Computed values

## BaMg16Zn15Te32 (#22), pair: Mg Zn
a learned potential results
minimum MLIP antisite pair formation energy (cells relaxed with the MLIP, not with DFT): -0.08 eV
ΔE of the lowest-energy other atomic arrangement vs. the reference crystal by machine-learning force field (minimal cells, or any cell if clearly more stable than the reference, MLFF-relaxed and not DFT-relaxed): -3 meV/atom

## LiMgScTeO6 (P1), pair: Mg Sc
a learned potential results
minimum MLIP antisite pair formation energy (cells relaxed with the MLIP, not with DFT): 0.10 eV
ΔE of the lowest-energy other atomic arrangement vs. the reference crystal by machine-learning force field (minimal cells, or any cell if clearly more stable than the reference, MLFF-relaxed and not DFT-relaxed): 1 meV/atom

## Ga5Al3GeO14 (#1), pair: Al Ga
a learned potential results
minimum MLIP antisite pair formation energy (cells relaxed with the MLIP, not with DFT): 0.01 eV
ΔE of the lowest-energy other atomic arrangement vs. the reference crystal by machine-learning force field (minimal cells, or any cell if clearly more stable than the reference, MLFF-relaxed and not DFT-relaxed): -1 meV/atom

## MgHfB4 (P6/mmm), pair: Hf Mg
a learned potential results
minimum MLIP antisite pair formation energy (cells relaxed with the MLIP, not with DFT): 0.03 eV
ΔE of the lowest-energy other atomic arrangement vs. the reference crystal by machine-learning force field (minimal cells, or any cell if clearly more stable than the reference, MLFF-relaxed and not DFT-relaxed): -32 meV/atom